Within r2SCAN-L, bismuth replacing tungsten in WP₂ (tungsten diphosphide) [Cmc2₁] (1 of 12 replaced) is found to have an electronic DOS in a window of about ±0.4 eV centered on the Fermi energy of 0.248 states/eV per atom.
Within MS-B86bl, Au substituting for Cu in NiCu2Al3 [P4/mmm] (1 in 8) is found to have an electronic DOS in a window of about ±0.4 eV centered on the Fermi energy of 0.237 states/eV per atom.
Ta₂NbRh₂Co₇ [P4mm] was studied in TM, where its electronic DOS in a window of about ±0.4 eV centered on the Fermi energy equals 0.852 states/eV per atom.
FeCu₃O₆ [Cmmm] was studied in r2SCAN meta-GGA (remark: not the ground state), where its electronic DOS in a window of about ±0.4 eV centered on the Fermi energy equals 0.385 states/eV per atom, its spin polarization P close to the Fermi level equals 4.94 % and its maximum atom-resolved spin moment equals 3.090 μ_B.